Computed values

r2SCAN+rVV10 run on perovskite SrTiO3 with 1 Ti replaced by Hf in a supercell of 4 formula units, biaxially strained (110) film, ε = +2%, space group P1 (remark: not checked against measurements; for one orientation of the dopants) finished: mean distance between strontium and its coordinating neighbours = 2.759 angstrom, shortest Sr–ligand distance = 2.553 angstrom, effective number of nearest neighbors around Sr = 10.7, largest deviation of Sr from its ideal lattice site = 0.14 angstrom, mean distance between hafnium and its coordinating neighbours = 2.070 angstrom, shortest Hf–ligand distance = 2.054 angstrom
r2SCAN+rVV10 run on Sr4Ti3O10 member of the Ruddlesden-Popper homologous series, (001) film clamped to the lattice of SrMoO3, space group Aea2 (remark: not checked against measurements; its symmetry isn't settled) finished: mean distance between strontium and its coordinating neighbours = 2.716 angstrom, shortest Sr–ligand distance = 2.460 angstrom, effective number of nearest neighbors around Sr = 10.1, largest deviation of Sr from its ideal lattice site = 0.10 angstrom, mean distance between titanium and its coordinating neighbours = 1.955 angstrom, shortest Ti–ligand distance = 1.891 angstrom
r2SCAN+rVV10 run on SrHfO3 (perovskite), biaxially strained (110) film, ε = -2%, Pnma structure (remark: not checked against measurements) finished: mean distance between strontium and its coordinating neighbours = 2.636 angstrom, shortest Sr–ligand distance = 2.462 angstrom, effective number of nearest neighbors around Sr = 7.9, largest deviation of Sr from its ideal lattice site = 0.21 angstrom, mean distance between hafnium and its coordinating neighbours = 2.066 angstrom, shortest Hf–ligand distance = 2.046 angstrom
r2SCAN+rVV10 run on perovskite SrHfO3 with 1 substitutional Ca_Hf and 1 V_O in 8 formula units, lowest in energy of the arrangements tried, cell shape and volume relaxed, space group P1 (remark: not checked against measurements) finished: mean distance between strontium and its coordinating neighbours = 2.668 angstrom, shortest Sr–ligand distance = 2.423 angstrom, effective number of nearest neighbors around Sr = 7.5, largest deviation of Sr from its ideal lattice site = 0.30 angstrom, mean distance between hafnium and its coordinating neighbours = 2.072 angstrom, shortest Hf–ligand distance = 1.882 angstrom